DFT results

1. ScHfOs2 (Fm-3m), (211) surface: DFT-r2SCAN electron work function 3.8 eV
2. γ-Ag₅Cd₈ (100): DFT-r2SCAN electron work function 4.2 eV
3. Ta4ZnB (P4/mcc), (100) surface: DFT-PBEsol electron work function 4.3 eV
4. YNi₂Ga (201) (No. 62), ISPIN = 1: r²SCAN+rVV10 electron work function 3.8 eV
5. Hf3Cu4Ge2 (P-62m), (20-21) surface: DFT-r2SCAN electron work function 4.1 eV
6. Y3MgO (Pm-3m), (111) surface: r²SCAN+rVV10 electron work function 3.8 eV
7. Ho₃TlC (310) (No. 221): r²SCAN+rVV10 electron work function 3.1 eV
8. WFe₂ (101̄1) (No. 194): DFT-r2SCAN electron work function 4.3 eV